First-principles data

Crystal  Case  Method  Remark  Dissociation energy at 0 K [eV]
gas-phase dissociation ZnCl(hmds)⁺ → Zn(hmds) + Cl⁺  hmds: bis(trimethylsilyl)amido  ωB97M-V//ωB97X-D3(BJ)  not checked against measurements  9.33
the gas-phase dissociation La(OH)3⁺ → La(OH)2 + OH⁺  -  ωB97M-V//ωB97X-D3(BJ)  not checked against measurements  9.06
dissociation of gaseous La(OH)3⁻ into La(OH)2 and OH⁻  -  ωB97M-V//ωB97X-D3(BJ)  not checked against measurements  3.73
the gas-phase dissociation HfCp(OH)⁺ → HfCp⁺ + OH  -  ωB97M-V//ωB97X-D3(BJ)  not checked against measurements; a ground state's spin is unsure; spin-contaminated  5.62
gas-phase dissociation Ru(cod)(CO)2⁻ → Ru(CO)2⁻ + cod  cod: 1,5-cyclooctadiene  ωB97M-V//ωB97X-D3(BJ)  not checked against measurements  2.53
gas-phase dissociation AlBr3(NHMe2)⁺ → AlBr3 + HNMe2⁺  -  ωB97M-V//ωB97X-D3(BJ)  not checked against measurements  0.70
anion dissociation (SiFBr2⁻ → SiFBr⁻ + Br, gas phase)  -  ωB97M-V//ωB97X-D3(BJ)  not checked against measurements  4.12
the gas-phase dissociation nOctSH⁻ (in loosely held pieces) → CH3CH2CH2CH2CH2CH2CH2CH2S⁻ + H  parent molecule: 1-octanethiol  ωB97M-V//ωB97X-D3(BJ)  not checked against measurements; the ion is at best metastable  1.19
gas-phase cleavage of the parent ion MoF3Cl3⁺ into the fragment ion MoF2Cl3⁺ and atomic F  -  ωB97M-V//ωB97X-D3(BJ)  not checked against measurements  1.69
the gas-phase dissociation Rh(O2CH)2⁺ → Rh(O2CH)⁺ + O2CH  -  ωB97M-V//ωB97X-D3(BJ)  not checked against measurements; a ground state's spin is unsure  2.99
bond cleavage in isolated Sn(NH2)3⁻ giving Sn(NH2)2⁻ + NH2  -  ωB97M-V//ωB97X-D3(BJ)  not checked against measurements  3.16
FeCl(CO)3⁺ → Cl⁺ + Fe(CO)3 in the gas phase  -  ωB97M-V//ωB97X-D3(BJ)  not checked against measurements; far from the other functionals  9.24
gas-phase dissociation GeH2(OH2)⁻ (in loosely held pieces) → GeH(OH2)⁻ (as loosely held pieces) + H  -  ωB97M-V//ωB97X-D3(BJ)  not checked against measurements  2.89
the gas-phase dissociation InCl2(OMe)⁺ → InCl(OMe) + Cl⁺  -  ωB97M-V//ωB97X-D3(BJ)  not checked against measurements  7.22
gas-phase dissociation Mo(NtBu)2Me2⁺ → Mo(NtBu)Me2⁺ + NtBu  -  ωB97M-V//ωB97X-D3(BJ)  not checked against measurements  3.60
anion dissociation (BBrI2⁻ → BBrI⁻ + I, gas phase)  -  ωB97M-V//ωB97X-D3(BJ)  not checked against measurements  2.63